DFT results

We ran hybrid DFT (HSE06) on the (010) surface of Hf3TiIn (Cmcm) (11.3 Å film) and found that its density of states within about 0.2 eV of the Fermi level is 0.709 states/eV per atom.